Calculated properties

HSE06 gives V_O + S near the interface of a-HfO2 on a-In2O3 (within non-crystalline In2O3, 2.4 Å from interface no. 1) (remark: one site in one model; its depth differs with its charge; this method missed its lab check) a one third of the trace of the 17O hyperfine tensor A, atom with the most spin, charge state +1 of -83.7 MHz.
HSE06 predicts that a pair made of the copper interstitial and a substitutional aluminum impurity at the hafnium site in monoclinic HfO2 (charge -1, spin 1/2, about C1 symmetry, nucleus: O with 4 Hf at 2.13 to 2.28 Å, 3.04 Å from the atom with the most spin) (remark: this charge is never the stable one) has a smallest-magnitude principal value of the ¹⁷O hyperfine tensor of -6.08 MHz, a ¹⁷O principal hyperfine coupling constant (middle by magnitude) of -6.22 MHz, a ¹⁷O principal hyperfine coupling constant (largest in magnitude) of -27.2 MHz and a core-polarization contribution to the ¹⁷O isotropic hyperfine coupling constant of 5.14 MHz.
rev-vdW-DF2 predicts that Al(CH3CH(CH2)CH3)(iPr-amd) adsorbed on Al-terminated NiAl(100) (iPr-amd: N,N'-diisopropylacetamidinate) has a shortest Al(adsorbate)–Al(surface) bond length of 2.52 Å, a d(C_ads–Al_surf), shortest of 2.07 Å, a d(N_ads–Al_surf), shortest of 2.01 Å, a max. Al-C bond length (adsorbate) of 2.52 Å, a r_max(C–C), adsorbate-internal bonds of 1.54 Å and a d_Al–N of the adsorbed species of 1.99 Å.
r2SCAN predicts that a pair made of a substitutional tin impurity at the gallium site and a substitutional carbon impurity at the arsenic site in zincblende GaAs (F-43m) (charge 0, atom: As with 3 Ga at 2.46 to 2.48 Å and 1 Sn at 2.64 Å, 2.6 Å from the defect) has a QTAIM atomic charge of As in the ground state of -0.68 e and an As Bader charge variation ΔQ with respect to the perfect lattice of -0.01 e.
TASK on r2SCAN geometries gives F-43m GaSb containing 2.7×10²⁰ cm⁻³ of O_Sb defects (1.56% of Sb sites) (periodic array of neutral dopants, undoped r2SCAN+rVV10 lattice, site symmetry 3m, no SOC) (remark: not checked against measurements; another form is close in energy, and other methods may prefer it; the conduction band edge is ill-defined) a shift of the fourth-lowest sublevel of the split conduction band minimum upon doping of 0.380 eV and a spectral weight of the 4th-lowest sublevel of the split conduction band minimum of 8 %.
r2SCAN gives Li interstitial at the P-core 90° Shockley partial dislocation in InP (F-43m) (Burgers vector 1/6⟨112⟩, line along ⟨110⟩, glide plane (111), core structure: glide set, with the double-period reconstruction, one defect per 16.7 Å of line) (remark: this method missed its lab check in Si; only the best place tried, as it's hardly bound or is repelled; includes the potential of a charged line, which depends on the cell) a defect–dislocation binding energy for q = +1, positive for attraction of -0.10 eV.
PBEsol ΔSCF on r2SCAN+rVV10 geometries predicts that a surface Zn atom (bonded to 3 O, and to F of the adsorbate; 1.0 Å below the adsorbate-free surface's top heavy atom; one of 3 alike) beside reacted MoF6 (split into F5MoO (with O from the slab, on Zn) and F (on Zn)) on adsorbate-free wurtzite-type ZnO(10-10) (surface coverage 0.75 nm⁻²) (remark: its lab check passed, but had no case like this; its calibration, in a metal, may not carry over; other products may be lower) has a binding energy Eb of the zinc 2p3/2 level with respect to the vacuum level of the surface without adsorbates (calibrated to one measured line) of 1026.23 eV.
RPBE//r2SCAN+rVV10 predicts that the reaction SiH2Cl2(g) → SiH2Cl* + Cl* (dissociative adsorption; SiH2Cl goes to the Ge atom and Cl to the Sn atom) at neighbouring atoms of two dimers in one row (bare Ge and bare Sn) on H-terminated Ge(001)-(2×1) except at the reaction site (A = 2.56 nm² per surface cell) (remark: r2SCAN+rVV10 missed its lab check on barriers) has an activation energy from the adsorbed state of 0.41 eV, a transition-state energy relative to the separated reactants of 0.79 eV, an activation energy for the back reaction of 1.45 eV and an energetic span δE, max(Ej − Ei) with state j after state i of 0.79 eV.
PBEsol on rescaled r2SCAN geometries predicts that a freestanding 1.7-nm-thick (010)-oriented thin film of HfSi2 (Cmcm) (slab of 11 atomic planes cleaved to leave Si 2.10 Å above the underlying Hf plane on each face, conduction along [100] at 300 K) (remark: not checked against measurements) has a ballistic Landauer conductance per unit width at μ − EF = -0.2 eV of 13.0 G₀/nm, a ballistic Landauer conductance per unit width at μ − EF = -0.1 eV of 12.6 G₀/nm, a ballistic Landauer conductance per unit width at μ − EF = +0.1 eV of 11.5 G₀/nm and a ballistic Landauer conductance per unit width at μ − EF = +0.2 eV of 11.3 G₀/nm.
HSE06 gives a vacancy on the Si sublattice near the nitrided SiO2/4H-SiC interface on the polar faces (5.8 Å into the 4H-SiC from interface 1, the Si face, (0001), of 4H-SiC against nitrided SiO2, at a site bonded to 4 C) (remark: one site in one model) a total spin moment in charge state -1 of 1 μ_B, a nearest C–C spacing across the vacancy for q = -1 of 3.25 Å and a largest Hirshfeld atomic magnetic moment, on C, in charge state -1 of 0.52 μ_B.
r2SCAN+rVV10 predicts that the etch step (*Si)2(*SiH)GeH → the surface without it + GeH2(g) (GeH2 leaving, with its neighbour's H) on Si0.5Ge0.5(100)-(2×1):H (one H per dimer atom) (at the Ge that starts bonded to H at 1.54, Si at 2.40, Si at 2.41 and Si at 2.44 Å, whose 2.41 Å bond breaks, whose 2.40 Å bond breaks, whose 2.44 Å bond breaks, 1.22 nm² cell) (remark: for the first to leave a perfect terrace; one random arrangement of the alloy; other bonds change too) has a zero-point energy correction to ΔE_rxn, products separated of -0.20 eV.
r2SCAN predicts that the recoil ejection of MoCl from the surface of Cl/Mo(110) at a coverage of 4.8 atoms/nm² (outward normal recoil on the MoCl moiety as a whole, bridging ligands shared with neighbours included, surface coordination 10 Mo-Mo/1 Mo-Cl/2 Cl-Mo, Mo 1.82 Å down from the highest atom, 0.84 nm² surface cell, 0 K) (remark: this method missed its lab check on differences between elements' cohesive energies) has an energy to remove a neutral MoCl fragment to infinity without any relaxation of 8.23 eV.
r2SCAN predicts that an O atom (bonded to 1 Ga and 3 Zn; 3.11 Å from the defect) at interstitial H (charge +1; as a hydroxyl; nearest metals Ga at 2.4 Å, In at 2.6 Å, Zn at 2.9 Å, In at 3.1 Å and In at 3.2 Å) in amorphous 5:1:6 indium-gallium-zinc oxide (remark: such values missed their lab check; a learned potential made the glass) has a ¹⁷O QCC (C_Q) of 1.88 MHz and an electric-field-gradient (EFG) asymmetry η of 0.33.
optB88-vdW//rev-vdW-DF2 predicts that the reaction Co(tmeda)Cl2* → Co(tmeda)Cl* + Cl* on Co(0001) (tmeda: tetramethylethylenediamine) (remark: this method puts whole depositions too far uphill; a bond is so stretched that an adsorbate may be little more than its pieces; a pose with a barely broken bond is lower) has a ΔrE for separately adsorbed species of -0.05 eV.
optB88-vdW on rev-vdW-DF2 geometries predicts that an ordered monolayer of the phosphonic acid C12H11O3P (R-PO(OH)2 → RPO3H* + ½ H2, R = biphenyl-4-yl) on bare Ni(111) (remark: not checked against measurements; a small difference, which magnifies errors) has a grafting energy per additional molecule between grafting densities of 3.21 and 3.85 nm⁻² (negative = favourable) of -2.8 eV and a grafting energy per additional molecule between grafting densities of 3.85 and 4.81 nm⁻² (negative = favourable) of -2.3 eV.
CCSD(T)//ωB97X-D3(BJ) predicts that the gas-phase ligand exchange ScCl3 + Si(CH3)3(N(CH3)2) → Sc(N(CH3)2)Cl2 + SiCl(CH3)3 (remark: not checked against measurements) has a heat of reaction ΔH at 298 K of 25.1 kJ mol⁻¹.
B3LYP-D4/C-PCM predicts that the intermediate of the ScF2(H2O)-NHSc(OH)2(H2O) + HF reaction (ScN cluster model, Sc–N cleavage, in water) (3 further explicit waters, etchant at 1 mol/L, a path on which the metal first binds the new group; at this point: with the bond whole and a new group other than water on the metal) has a Sc–N(leaving group) distance of 2.207 Å.
HSE06-D3(BJ)//r2SCAN+rVV10 gives the etch step *GeBr + HBr(g) → *GeBr-Br + H (on 1 O) (HBr splitting its H-Br bond; once the site has reacted with 1 HBr) on bare GeO2 rutile (110) (simulation cell of 1.07 nm²) (remark: sensitive to the slab's thickness) a calculated initial thin-slab band gap including surface states of 3.07 eV, a HOMO level of the slab before the etch step (E_vac = 0) of -8.55 eV and an E_LUMO − E_vac of the slab before reaction of -5.48 eV.
LDA on PBEsol geometries predicts that Ag randomly substituted for Cu in Cu (Fm-3m) (defect-to-lattice-site ratio 25.0:100) has a g(EF), electronic density of states per atom at the Fermi level of 0.30 states/(eV atom).
r2SCAN+rVV10//rev-vdW-DF2 predicts that the Al(CH3)3/IrAl(110) adsorption system (Al/Ir-terminated, 2.9 PF3/nm² preadsorbed) (in-plane cell area 1.02 nm²) (remark: the same calculation in rev-vdW-DF2 missed its lab check on clean surfaces; a bond is so stretched that an adsorbate may be little more than its pieces; an adsorbed state may be short-lived) has an adsorbate binding energy (negative = attractive) of -1.75 eV and a shift in adsorption energy vs. the clean surface (positive if weaker) of 0.32 eV.
HSE06 gives a pair made of a carbon-site vacancy and a substitutional sulfur impurity at the carbon site in 4H-SiC (P63mc) (both defect sites at hexagonal (h) C positions, net magnetization 1 μB in charge state +1 and 0 μB in charge state 0) (remark: such values missed their lab check) a PL FWHM (0 K, electron capture, initial charge +1) of 0.39 eV and an emission FWHM at 0 K for hole capture in charge state 0 of 0.37 eV.
LAK on r2SCAN geometries gives a Zn atom (bonded to 5 O; 3.35 Å from the defect) at an O vacancy with one H 2.2 Å away (charge -1; as H on metal; the missing O was bonded to 2 In and 1 Ga; the metals nearest to the vacant site are In at 1.4 Å, In at 1.9 Å, Ga at 2.9 Å, Zn at 3.0 Å and Ga at 3.1 Å) in amorphous InGaZnO4 with a low mass density of 5.53 g cm⁻³ (remark: such values missed their lab check; a learned potential made the glass; it may ionize in a larger cell; metals trap two of the electrons, and in HSE06 such forms are almost never as stable as charge +1) a ⁶⁷Zn NMR quadrupolar coupling parameter C_Q of -15.2 MHz.
rev-vdW-DF2 on r2SCAN+rVV10 geometries predicts that the reaction Ge-Ge + NH3 → Ge-NH2 + H-Ge of one molecule with one Ge-Ge bond in GeSe in the amorphous state (for one 2.64 Å bond taken as typical, between an attacked Ge with 2 Se and 1 Ge nearest neighbours and a leaving Ge with 2 Se and 2 Ge at 109°, 111° and 131° to the bond) (remark: the same calculation in r2SCAN+rVV10 missed its lab check on reaction energies; a learned potential made the glass; other bonds change too; includes a lasting rearrangement of the glass) has a ΔE_rxn (vs. free molecule + empty glass, negative = favourable) of 2.00 eV.
HSE06 on r2SCAN geometries predicts that a Zn atom (bonded to 6 O; to 5 O without the defect; 2.76 Å from the defect) at interstitial H (charge -1; as a hydroxyl; nearest metals Zn at 2.4 Å, Zn at 2.5 Å, Zn at 2.7 Å, Zn at 2.8 Å and Zn at 2.8 Å) in a-InZnO (In:Zn = 1:5) (remark: such values missed their lab check; a learned potential made the glass; it may ionize in a larger cell; metals trap two of the electrons, and in HSE06 such forms are almost never as stable as charge +1) has a ⁶⁷Zn NMR quadrupolar coupling parameter C_Q of -6.9 MHz.